DFT (r2SCAN) gives PdPt4Ag4 (space group I4/mmm, tetragonal) an optical absorption per unit volume of a small spherical particle in water between 400 and 700 nm of 18 μm²/μm³ and an optical absorption per unit volume of a small spherical particle in water between 700 and 1350 nm of 4.5 μm²/μm³.
DFT (r2SCAN) predicts that Sr2Pd3CuZn4 (space group P-4m2) has an optical absorption per unit volume of a small spherical particle in water between 400 and 700 nm of 29 μm²/μm³ and an optical absorption per unit volume of a small spherical particle in water between 700 and 1350 nm of 3.9 μm²/μm³.
DFT (r2SCAN) gives HfNiIrGa (space group F-43m, cubic) an optical absorption per unit volume of a small spherical particle in water between 400 and 700 nm of 11 μm²/μm³ and an optical absorption per unit volume of a small spherical particle in water between 700 and 1350 nm of 7.4 μm²/μm³.
DFT (r2SCAN) gives Y6Mg5Sb (space group Cmmm) an optical absorption per unit volume of a small spherical particle in water between 400 and 700 nm of 19 μm²/μm³ and an optical absorption per unit volume of a small spherical particle in water between 700 and 1350 nm of 4.9 μm²/μm³.
DFT (r2SCAN) predicts that VWRh2 (space group P4/mmm, tetragonal) has an optical absorption per unit volume of a small spherical particle in water between 400 and 700 nm of 8.5 μm²/μm³ and an optical absorption per unit volume of a small spherical particle in water between 700 and 1350 nm of 4.2 μm²/μm³.
DFT (r2SCAN) gives LaAu8Zn4 (space group I4/mmm, tetragonal) an optical absorption per unit volume of a small spherical particle in water between 400 and 700 nm of 24 μm²/μm³ and an optical absorption per unit volume of a small spherical particle in water between 700 and 1350 nm of 2.8 μm²/μm³.
DFT (r2SCAN) predicts that LuPtSn (space group P-62m) has an optical absorption per unit volume of a small spherical particle in water between 400 and 700 nm of 13 μm²/μm³ and an optical absorption per unit volume of a small spherical particle in water between 700 and 1350 nm of 3.0 μm²/μm³.
DFT (r2SCAN) predicts that TiVMoPt (space group F-43m, cubic) has an optical absorption per unit volume of a small spherical particle in water between 400 and 700 nm of 7.4 μm²/μm³ and an optical absorption per unit volume of a small spherical particle in water between 700 and 1350 nm of 2.6 μm²/μm³.
DFT (r2SCAN) gives Ca8Rh2Au3 (space group Cmmm, orthorhombic) an optical absorption per unit volume of a small spherical particle in water between 400 and 700 nm of 34 μm²/μm³ and an optical absorption per unit volume of a small spherical particle in water between 700 and 1350 nm of 5.4 μm²/μm³.
r2SCAN+rVV10 gives ErSb (space group Pm-3m, cubic) an optical absorption per unit volume of a small spherical particle in water between 400 and 700 nm of 13 μm²/μm³ and an optical absorption per unit volume of a small spherical particle in water between 700 and 1350 nm of 13 μm²/μm³.
DFT (r2SCAN) gives PaAgSbN (space group P4/nmm, tetragonal) an optical absorption per unit volume of a small spherical particle in water between 400 and 700 nm of 15 μm²/μm³ and an optical absorption per unit volume of a small spherical particle in water between 700 and 1350 nm of 3.0 μm²/μm³.
DFT (r2SCAN) gives Y2PdZn16 (space group R3m, rhombohedral) an optical absorption per unit volume of a small spherical particle in water between 400 and 700 nm of 13 μm²/μm³ and an optical absorption per unit volume of a small spherical particle in water between 700 and 1350 nm of 4.6 μm²/μm³.